Calculated properties

YCuMnGe2 in No. 119, +0.75% uniaxial strain along [110] by DFT (PBEsol) => density of states within about 0.2 eV of the Fermi level 0.525 states/eV per atom, spin polarisation near the Fermi level -26.51 %, largest spin moment on one atom 2.895 μB, energy relative to the unstrained cell 0.361 meV/atom, uniaxial stress, positive in tension 0.948 GPa
In3NPSb in Cm by DFT (PBEsol) => volume 24.4 Å³ per atom
Sr2Bi2O7 in Imma, -0.8% uniaxial strain along [001] by r2SCAN meta-GGA => lowest optical phonon at the zone centre (negative if imaginary) 55.67 cm⁻¹
CdZn2S3 in No. 9, at 4 GPa by r2SCAN meta-GGA => lowest optical phonon at the zone centre (negative if imaginary) 49.93 cm⁻¹, mean electronic relative permittivity 5.487, long-wavelength refractive index (mean over directions) 2.342
SrPdAl3 in No. 42 by HSE06 hybrid DFT => calculated band gap 0.00 eV
Ca6Al2N in No. 12 by HSE12s => density of states within about 0.2 eV of the Fermi level 0.907 states/eV per atom
ZnSiPAs in No. 24 by r2SCAN-L => calculated band gap 1.39 eV
NiHf in No. 11 by SevenNet-l3i5 (machine-learned potential) (remark: doubtful) => volume 16.2 Å³ per atom
RbMgSbI6 in No. 149 by DFT (PBEsol) => volume 44.9 Å³ per atom
LaRu2P2 in No. 139 by DFT (PBEsol) (remark: without LO-TO splitting) => top optical phonon 388 cm⁻¹
ScZrRuCo in No. 216, on the lattice of ScZrRuIr by HSE06 hybrid DFT (remark: doubtful: the cells may be in different spin or electronic states, so their differences needn't come from the stated change) => lowest optical phonon at the zone centre (negative if imaginary) 172.1 cm⁻¹
HfPtCuSi2 in I-4m2 by HSE06 hybrid DFT => energy of formation -0.74 eV per atom
TiTaW2 in No. 216 by BEEF-vdW => elastic constant C44 81.14 GPa, Poisson's ratio (Hill average) 0.341, longitudinal speed of sound in a polycrystal 4.684 km/s, transverse speed of sound in a polycrystal 2.299 km/s, elastic Debye temperature 301.2 K
HgSc2Se2Te2 in No. 5, +3% biaxial strain in the (001) plane, other dimensions held by HSE06 hybrid DFT => calculated band gap 1.75 eV
LiCuInAlTe4 in No. 82, +1% uniaxial strain along [110] by r2SCAN meta-GGA => static permittivity 10.0
NbMoPd in No. 129 by HSE06 hybrid DFT => density of states within about 0.2 eV of the Fermi level 0.486 states/eV per atom, shear modulus (Hill average) 79.44 GPa, Young's modulus (Hill average) 213.6 GPa, elastic constant C11 344.8 GPa, elastic constant C12 194.0 GPa, elastic constant C13 166.6 GPa
NiPS in No. 156 by r2SCAN+rVV10 => energy of formation -0.23 eV per atom
Ca6HfS8 in No. 225 by optB88-vdW => energy of formation -2.35 eV per atom
Lu3ScTe3O4 in No. 38 by r2SCAN+D3(BJ)-ATM => calculated band gap 0.00 eV
TlVF6 in R-3m, on the lattice of TlTaF6 by DFT-LDA (remark: without LO-TO splitting) => top optical phonon 660 cm⁻¹
Ti2IClBr4 in Pm by r2SCAN+D3(BJ) => lowest optical phonon at the zone centre (negative if imaginary) 43.15 cm⁻¹
CoTe5 in P2/m, at 2 GPa by HSE06 hybrid DFT (remark: without LO-TO splitting) => top optical phonon 241 cm⁻¹
Ba4Mn4Sn3Ge in No. 107 by DFT (PBEsol) (remark: not the ground state) => transverse speed of sound in a polycrystal 1.778 km/s, elastic Debye temperature 194.0 K
BaZnGa2Al in No. 119 by r2SCAN+SOC => energy of formation -0.43 eV per atom